Simulation summary

gaseous AsS2, name: arsenic disulfide | ωB97X-D3(BJ) | harm. freq. (mode 1/3, ascending) 172 1/cm | harm. freq. (mode 2/3, ascending) 522 1/cm | harm. freq. (mode 3/3, ascending) 553 1/cm
bixbyite In2O3 in #206, O self-interstitial, charge +2, C1 symmetry, local vibrational mode: the 2nd highest of 2, an asymmetric O-O-O stretch | HSE06 at r2SCAN's lattice (remark: its lab check passed, but had no case like this) | wave number within the harmonic approximation 932 1/cm
clean Si(111)-2×2 with adatoms, band of the Si-H stretch of SiH bonded to four Si (one mode per cell) at the reacting site after the step SiH4(g) → SiH3* + H* (at an adatom and the nearest rest atom (bare Si and bare Si)), lateral cell size 1.5 nm² | DFT-PBEsol (remark: the product may have lower forms) | wave number (harmonic) 2048 1/cm
(0001) surface of β-Si3N4 bearing 6.0 NH2 and 6.0 NH per square nanometer, band of the symmetric N-H stretch of NH2 bonded to Si (one mode per cell) at the reacting site before the step N-HfCl3* + NH3 → N-HfCl2(NH2)* + HCl (earlier: HfCl4 binds at N-H and loses Cl as HCl), lateral cell size 1.5 nm² | rev-vdW-DF2 (remark: such values missed their lab check in r2SCAN+rVV10) | wave number (harmonic) 3438 1/cm
alpha-quartz O2Si, C-on-O substitution adjacent to the H interstitial, charge +1, C1 symmetry, local vibrational mode: the only one, mainly a stretch of C-H | DFT-r2SCAN | wave number within the harmonic approximation 3116 1/cm | harmonic LVM frequency ω after D-for-H substitution at the defect 2287 1/cm | harmonic vibrational wavenumber after ¹²C → ¹³C isotopic substitution of the defect's C 3107 1/cm
HfO2 in Pca21, vacancy of Hf next to interstitial H, charge -3, C1 symmetry, local vibrational mode: the highest of 2, mainly a stretch of O-H | HSE06 at r2SCAN's lattice | wave number within the harmonic approximation 3779 1/cm
gaseous SbF3⁻, doublet, anion of: antimony trifluoride | ωB97X-D3(BJ) | harm. freq. (mode 1/6, ascending) 68 1/cm | harm. freq. (mode 2/6, ascending) 154 1/cm | harm. freq. (mode 3/6, ascending) 252 1/cm | harm. freq. (mode 4/6, ascending) 410 1/cm | harm. freq. (mode 5/6, ascending) 427 1/cm | harm. freq. (mode 6/6, ascending) 570 1/cm
alpha-Al2O3, Ge-on-Al substitution adjacent to the H interstitial, charge -2, C3 symmetry, local vibrational mode: the 2nd highest of 2, a bend or wag of H across its bonds to Ge and Al, 2-fold degenerate | PBEsol at r2SCAN's lattice | wave number within the harmonic approximation 1144 1/cm
gaseous MoI3⁻, quintet, anion of: molybdenum triiodide | ωB97X-D3(BJ) | harm. freq. (mode 1/6, ascending) 24 1/cm | harm. freq. (mode 2/6, ascending) 42 1/cm | harm. freq. (mode 3/6, ascending) 57 1/cm | harm. freq. (mode 4/6, ascending) 142 1/cm | harm. freq. (mode 5/6, ascending) 233 1/cm | harm. freq. (mode 6/6, ascending) 240 1/cm
bare AlN(10-10), band of the Si-N stretch of N bonded to three Al and Si (mixed with the skeletal bend at Al bonded to four N; one mode per cell) at the reacting site after the step SiMe3(NMe2) → SiMe3* + NMe2*, lateral cell size 0.9 nm² | rev-vdW-DF2 (remark: the product may have lower forms) | wave number (harmonic) 771 1/cm
gaseous Ag(OH), name: hydroxosilver | ωB97X-D3(BJ) | harm. freq. (mode 1/3, ascending) 517 1/cm | harm. freq. (mode 2/3, ascending) 754 1/cm | harm. freq. (mode 3/3, ascending) 3877 1/cm
gaseous CH3⁺, singlet, cation of: methyl radical | ωB97X-D3(BJ) | harm. freq. (mode 1/6, ascending) 1415 1/cm | harm. freq. (mode 2/6, ascending) 1415 1/cm | harm. freq. (mode 3/6, ascending) 1422 1/cm | harm. freq. (mode 4/6, ascending) 3048 1/cm | harm. freq. (mode 5/6, ascending) 3242 1/cm | harm. freq. (mode 6/6, ascending) 3242 1/cm